Al_Si in IrSi(011) (Si termination, depth 4.5 Å), indices refer to a cell with b < a < c | r2SCAN+rVV10 on rescaled rev-vdW-DF2 geometries (remark: the same calculation in rev-vdW-DF2 missed its lab check on pure metals) | substitutional energy of Al at the Si site (μ_Al and μ_Si from the pure solids) 0.31 eV
polar orthorhombic ZrO<sub>2</sub> (space group 29) with a cation-site Ti fraction of 6.25%, stress-free, single Zr<sub>30</sub>Ti<sub>2</sub>O<sub>64</sub> special quasirandom structure, collective polarization reversal through the Pbcm intermediate with oxygen crossing the cation planes | PBEsol (remark: the same calculation in r2SCAN+rVV10 missed its lab check; real films switch at far lower fields) | intrinsic coercive field from the maximum slope of the switching path, forward 13.4 MV/cm | intrinsic E<sub>c</sub> from the steepest slope of the path (backward) 13.3 MV/cm
Cu5Zn8 (I-43m) | optB88-vdW//rev-vdW-DF2 (remark: not checked against measurements) | ΔG<sub>f</sub>(200 °C), harmonic approximation -0.088 eV atom⁻¹ | ΔG<sub>f</sub>(300 °C), harmonic approximation -0.087 eV atom⁻¹ | ΔG<sub>f</sub>(400 °C), harmonic approximation -0.085 eV atom⁻¹
amorphous SiO<sub>2</sub> with 4.1 Si-CH<sub>3</sub> groups/nm², N atom (in F2N; bonded to 2 F, and to C of the surface) of reacted NF3 (split into CH3F2N (with CH3 from the slab, with no bond to the surface) and F (on Si)), adsorbate coverage of 0.69 per nm² | HSE06 ΔSCF on r2SCAN+rVV10 geometries (remark: not checked against measurements; one small patch, and a learned potential made the glass; other products may be lower) | N 1s binding energy shift relative to N bonded to 3 F in gas-phase NF<sub>3</sub> -4.46 eV
reaction chd* → cyclo[CH2CHCHCHCHCH]* + H* on Ru(0001) precovered with 1.9 (EtCp) per nm², 1.59 nm² cell, chd: 1,3-cyclohexadiene | harmonic transition-state theory on rev-vdW-DF2 (remark: this method missed its lab check on clean surfaces' barriers; any barrier to entering the layer is left out; may be too fast, as any rise to the separated fragments isn't counted) | log10 of the reactive sticking coefficient at 300 °C, neglecting site blocking by the layer 0.0
Si<sub>0.75</sub>Ge<sub>0.25</sub> (001) 2x1, clean, fully strained to Si, in-plane strain −1.0%, reaction GeH4(g) → GeH3* + H* (dissociative adsorption; GeH3 goes to the Ge atom and H to the Si atom) at the two atoms of one dimer (bare Si and bare Ge), 2.36 nm² supercell | transition-state theory on r2SCAN+rVV10 (remark: this method missed its lab check on barriers; one random arrangement of the alloy; other bonds change too) | base-10 logarithm of the rate constant (s⁻¹) at 800 °C, with the adsorbed state as the initial state 10.7 | base-10 logarithm of the rate constant (s⁻¹) at 1000 °C, with the adsorbed state as the initial state 11.0
hydroxylated monoclinic HfO<sub>2</sub>(-111) slab carrying 2.3 bridging and 2.3 terminal OH groups per square nanometer, band of the bend of OH bonded to two Hf (the 4th highest in wavenumber of 4 such; one mode per cell) at the reacting site before the step (O)2HfCl2* + H2O → (O)2HfCl(OH)* + HCl (earlier: HfCl4 binds at O-H and loses Cl as HCl, then the grafted group loses Cl as HCl to another O-H), 1.3 nm² surface cell | rev-vdW-DF2 (remark: not checked against measurements) | out-of-plane IR intensity per cell 1.5 km/mol
hexagonal Ti<sub>2</sub>AlN (P6<sub>3</sub>/mmc), glide on (0001) with slip vector 1/3[11-20], d = 2.24 Å between the atomic planes on either side of the cut | r²SCAN (remark: not checked against measurements) | γ<sub>us</sub> (normal relaxation only) 1767 mJ/m² | fractional slip displacement at the energy maximum, relaxed only along the plane normal 0.5 | peak restoring shear stress from the GSFE curve, normal-only relaxation 18.08 GPa
the gas-phase dissociative electron attachment e⁻ + GeMe2(OMe) → GeMe(OMe)⁻ + CH3 | B2GP-PLYP-D3(BJ)//ωB97X-D3(BJ) (remark: not checked against measurements) | thermochemical threshold E<sub>th</sub>(0 K) 1.17 eV
adsorbed Au cluster of size n = 5 on Cu(100), no chemical reaction with the support | r2SCAN+rVV10 (remark: this method missed its lab check; a larger cell may hold a lower, longer shape) | energy of the heaped or upright form less the flat-lying form 1.04 eV
gas-phase dissociation Al(NMe3)⁺ → Al + NMe3⁺ | ωB97M-V//ωB97X-D3(BJ) (remark: not checked against measurements) | energy of dissociation at 0 K 3.90 eV
bare tungsten(110), reaction HfCp(NMe2)3 → Hf(C5H5)(NMe2)2* + NMe2* (HfCp(NMe2)3 = (cyclopentadienyl)tris(dimethylamido)hafnium) at a full inhibitor layer of benzotriazole (bound by benzotriazole → C6H5N3*; 2.0 per nm²), surface cell area 1.48 nm² | optB88-vdW//r2SCAN+rVV10 (remark: not checked against measurements) | energy of the adsorbed products relative to the separated reactants 0.45 eV